Li3CeBi2 [P-3m1], +0.75% biaxial strain parallel to (10-10) by r2SCAN+SOC -> total magnetic moment per atom 0.17 μB per atom